Relaxed structures from a DFT study of these cases:
- interstitial Cl in Al2Ti (Cmmm)
- off-center Cl on Ti's site in Al2Ti (Cmmm)
- off-center Cl on Al's site in Al2Ti (Cmmm)
- Cl at a vacancy of Ti near Ti on Al's site in Al2Ti (Cmmm)

They can include metastable forms and reference structures, such as a clean host or a free molecule. Learned potentials proposed many of the starting structures, and made any amorphous part.

A periodic cell (Al143ClTi72), relaxed in r2SCAN:
216
Lattice="-11.747 0 11.9692 11.747 0 11.9692 -11.747 12.0779 0" pbc="T T T"
Al -1.957 2.076 1.998
Al -3.912 3.951 1.996
Al -5.862 6.041 1.996
Al -11.732 12.045 1.988
Al -7.757 8.085 2.07
Ti -9.789 10.017 2.082
Al -1.964 0.005 3.986
Ti -3.918 1.89 3.99
Ti -0.008 1.903 3.993
Ti -5.876 4.144 3.984
Ti -1.949 4.14 3.989
Al -7.817 6.034 3.99
Al -3.901 6.022 3.993
Ti -9.789 7.924 4.002
Ti -5.82 7.912 4.024
Ti -11.777 10.167 4.002
Ti -7.801 10.167 4.002
Al -9.789 12.061 3.971
Al -3.917 0.001 5.985
Al 0.007 0.003 5.98
Al 3.909 0.003 5.98
Al -5.874 2.083 5.986
Al -1.957 2.084 5.987
Al 1.958 2.083 5.982
Al -3.913 3.948 5.987
Al -7.829 3.952 5.985
Al 0.002 3.956 5.989
Al -9.789 6.038 5.982
Al -5.868 6.023 5.991
Al -1.954 6.027 5.984
Al -11.76 8.115 5.997
Al -7.819 8.115 5.997
Al -3.909 8.117 5.989
Al -13.711 10 5.99
Al -9.789 9.988 5.979
Al -5.867 10 5.99
Al -5.871 0.001 7.98
Al -1.953 0.003 7.98
Al 1.958 0.004 7.977
Al 5.869 0.003 7.98
Ti -7.829 1.892 7.986
Ti -3.912 1.89 7.979
Ti 0.006 1.893 7.975
Ti 3.91 1.893 7.975
Ti -9.789 4.149 7.974
Ti -5.877 4.142 7.982
Ti -1.95 4.148 7.989
Ti 1.958 4.148 7.98
Al -11.748 6.037 7.978
Al -7.831 6.037 7.978
Al -3.922 6.025 7.979
Al -0.001 6.038 7.98
Ti -13.708 7.929 7.975
Ti -9.789 7.93 7.977
Ti -5.87 7.929 7.975
Ti -1.989 7.917 7.954
Ti -15.661 10.193 7.979
Ti -11.74 10.19 7.977
Ti -7.838 10.19 7.977
Ti -3.918 10.193 7.979
Al -0.052 8.081 9.923
Al -7.826 0.007 9.982
Al -3.906 0.003 9.973
Al 0.004 0.006 9.974
Al 3.911 0.006 9.974
Al 7.822 0.003 9.973
Al -9.789 2.081 9.98
Al -5.868 2.085 9.974
Al -1.95 2.088 9.974
Al 1.958 2.098 9.977
Al 5.866 2.088 9.974
Al -11.744 3.957 9.972
Al -7.834 3.957 9.972
Al -3.916 3.953 9.975
Al 0.007 3.975 9.986
Al 3.909 3.975 9.986
Al -13.699 6.036 9.972
Al -9.789 6.04 9.971
Al -5.88 6.036 9.972
Al -1.968 6.039 9.976
Al 1.958 6.091 10.005
Al -15.65 8.118 9.965
Al -11.746 8.123 9.971
Al -7.832 8.123 9.971
Al -3.928 8.118 9.965
Al -17.603 9.99 9.968
Al -13.7 9.997 9.972
Al -9.789 9.996 9.974
Al -5.879 9.997 9.972
Al -1.975 9.99 9.968
Ti -19.518 10.17 11.934
Ti -0.061 10.17 11.934
Al -9.789 0.007 11.997
Al -5.851 0.019 11.975
Al -1.953 0.002 11.969
Al 1.958 0.008 11.97
Al 5.868 0.002 11.969
Al 9.766 0.019 11.975
Ti -11.758 1.902 11.966
Ti -7.82 1.902 11.966
Ti -3.909 1.895 11.972
Ti 0 1.9 11.973
Ti 3.916 1.9 11.973
Ti 7.825 1.895 11.972
Ti -13.699 4.145 11.969
Ti -5.879 4.145 11.969
Ti -1.967 4.145 11.972
Ti 5.882 4.145 11.972
Ti -9.789 4.153 11.966
Ti 1.958 4.185 11.978
Al -15.651 6.03 11.969
Al -11.745 6.04 11.968
Al -7.834 6.04 11.968
Al -3.928 6.03 11.969
Al 0.012 6.109 11.978
Al 3.903 6.109 11.978
Ti -17.57 7.921 11.966
Ti -13.702 7.927 11.968
Ti -9.789 7.929 11.968
Ti -5.877 7.927 11.968
Ti -2.008 7.921 11.966
Cl 1.958 8.793 12.033
Ti -15.658 10.19 11.97
Ti -11.743 10.19 11.968
Ti -7.835 10.19 11.968
Ti -3.92 10.19 11.97
Al 1.958 6.091 13.941
Al -3.904 0.001 13.966
Al 0.004 0.003 13.964
Al 3.911 0.003 13.964
Al 7.82 0.001 13.966
Al -9.789 2.078 13.963
Al -5.874 2.076 13.967
Al -1.952 2.087 13.966
Al 1.958 2.097 13.965
Al 5.868 2.087 13.966
Al -11.741 3.957 13.963
Al -7.838 3.957 13.963
Al -3.92 3.951 13.965
Al 0.005 3.971 13.96
Al 3.911 3.971 13.96
Al -13.696 6.035 13.965
Al -9.789 6.041 13.964
Al -5.882 6.035 13.965
Al -1.969 6.041 13.966
Al -15.645 8.119 13.971
Al -11.744 8.123 13.965
Al -7.834 8.123 13.965
Al -3.933 8.119 13.971
Al -0.074 8.085 14.039
Al -17.608 9.987 13.965
Al -13.697 9.995 13.964
Al -9.789 9.994 13.963
Al -5.882 9.995 13.964
Al -1.97 9.987 13.965
Al -19.593 12.045 13.957
Al -5.868 0.005 15.955
Al -1.954 0.001 15.959
Al 1.958 0 15.961
Al 5.87 0.001 15.959
Ti -7.824 1.903 15.962
Ti -3.913 1.89 15.959
Ti 0.004 1.89 15.96
Ti 3.912 1.89 15.96
Ti -5.883 4.14 15.958
Ti -1.956 4.144 15.953
Ti 1.958 4.147 15.962
Ti -9.789 4.15 15.962
Al -11.744 6.037 15.959
Al -7.834 6.037 15.959
Al -3.93 6.022 15.962
Al -0.014 6.034 15.959
Ti -13.702 7.927 15.964
Ti -9.789 7.928 15.963
Ti -5.877 7.927 15.964
Ti -2.011 7.912 15.993
Ti -15.656 10.189 15.959
Ti -11.744 10.188 15.958
Ti -7.834 10.188 15.958
Ti -3.923 10.189 15.959
Al -3.914 0.001 17.954
Al 0.001 -0.001 17.956
Al 3.915 -0.001 17.956
Al -5.875 2.084 17.956
Al -1.957 2.083 17.955
Al 1.958 2.085 17.955
Al -3.919 3.948 17.956
Al -7.833 3.956 17.958
Al -0.002 3.952 17.954
Al -9.789 6.036 17.956
Al -5.878 6.027 17.953
Al -1.963 6.023 17.96
Al -11.751 8.121 17.954
Al -7.828 8.121 17.954
Al -3.923 8.117 17.958
Al -13.703 9.996 17.953
Al -9.789 9.99 17.955
Al -5.875 9.996 17.953
Al -1.961 0.001 19.949
Al 1.958 0.015 19.929
Ti -3.919 1.89 19.948
Al -7.83 6.038 19.949
Al -3.91 6.025 19.949
Ti -9.789 7.928 19.944
Ti -5.843 7.917 19.923
Ti -0.003 1.892 19.955
Ti -5.882 4.148 19.959
Ti -1.955 4.142 19.952
Ti -11.754 10.18 19.96
Ti -7.824 10.18 19.96
Al -9.789 10.078 21.804
Al -1.963 2.085 21.943
Al -3.915 3.953 21.944
Al -5.864 6.039 21.945
Al -7.78 8.081 21.892
Al -0.005 0.007 21.952
